## Sc5Co2As in Fmmm, no. 69, neutral cobalt vacancy defect (VCo), pure-element reservoirs, 32-atom supercell
hybrid DFT (HSE06) results
remark: doubtful: it includes the strain energy of another functional's geometry
energy of formation: -0.2 eV

## Ga5Al2P7 in R3m, no. 160, neutral gallium vacancy defect (VGa) (site 5 of 5), pure-element reservoirs, 42-atom supercell
hybrid DFT (HSE06) results
remark: doubtful: it includes the strain energy of another functional's geometry
energy of formation: 5.5 eV

## Sn3Ge4C in P3m1, neutral C vacancy, 32-atom cell, from the pure elements
optB88-vdW results
remark: doubtful: it includes the strain energy of another functional's geometry
energy of formation: -2.6 eV

## Pb4Sn3S7 in Imm2, no. 44, neutral tin-on-sulfur antisite (SnS) (site 3 of 7), pure-element reservoirs, 28-atom supercell
hybrid DFT (HSE06) results
remark: doubtful: it includes the strain energy of another functional's geometry
energy of formation: 2.8 eV

## Y2Sc2GaN5 in R-3m, no. 166, neutral nitrogen vacancy defect (VN) (next to 6 Y), pure-element reservoirs, 30-atom supercell
DFT (PBEsol) results
energy of formation: 3.7 eV

## NaBa3NbO6 in R-3c, no. 167, neutral barium interstitial (Ba_{i}), pure-element reservoirs, 44-atom supercell
r²SCAN+D3(BJ)-ATM results
energy of formation: 4.1 eV

## V2Co3NiSi6 in R3m, no. 160, neutral cobalt vacancy defect (Va_{Co}) (site 3 of 3), pure-element reservoirs, 36-atom supercell
PET-OMat-S (machine-learned potential) results
energy of formation: 2.4 eV

## Ba6PtAu2P in R3, no. 146, neutral gold vacancy defect (VAu) (site 2 of 2), pure-element reservoirs, 40-atom supercell
MACE-MPA-0 (machine-learned potential) results
energy of formation: 1.3 eV

## TaW5Mo3 in P-1, no. 2, neutral molybdenum vacancy defect (VMo) (site 1 of 4), pure-element reservoirs, 36-atom supercell
DFT (r2SCAN) results
energy of formation: 4.2 eV

## In4PAs2Sb in P-42m, no. 111, neutral phosphorus vacancy defect (VP), pure-element reservoirs, 32-atom supercell
SOGGA results
remark: doubtful: it includes the strain energy of another functional's geometry
energy of formation: 2.1 eV

## Pt9Pd2Sb in P4/mmm, no. 123, neutral palladium-on-platinum antisite (PdPt) (site 4 of 4), pure-element reservoirs, 24-atom supercell
DFT (r2SCAN) results
energy of formation: -0.2 eV

## ScRu6P4 in P-6m2, neutral Ru vacancy (11-fold site), 33-atom cell, from the pure elements
DFT (PBEsol) results
energy of formation: 1.7 eV